Simulation summary

PBE gives a neutral Sn vacancy (site 1 of 2) in Ba<sub>2</sub>SrSn<sub>3</sub>O<sub>9</sub> (barium strontium tin oxide) (P-3m1) (30-atom cell) a net spin moment of the cell of 4 μB and a largest spin moment on one atom of 0.520 μB.

PBEsol predicts that a neutral Mg vacancy in MgZn<sub>3</sub>O<sub>4</sub> (magnesium zinc oxide) (Pmm2) (under -1% of biaxial strain in the (001) plane, 32-atom cell) (remark: doubtful: the moment doesn't fit the electron count, so bands are partly filled on this k-mesh) has a net spin moment of the cell of 1.882 μB and a largest spin moment on one atom of 0.216 μB.

optB88-vdW predicts that a neutral Ga vacancy (site 3 of 4) in Ga<sub>4</sub>AlAs<sub>5</sub> (gallium aluminum arsenide) (R3m) (30-atom cell) (remark: doubtful) has a net spin moment of the cell of 0.239 μB and a largest spin moment on one atom of 0.043 μB.

PBEsol gives N substituting for O (site 3 of 4) in CuGaW2O8 (P2) (12.5% N) a net spin moment of the cell of 1 μB and a largest spin moment on one atom of 0.552 μB.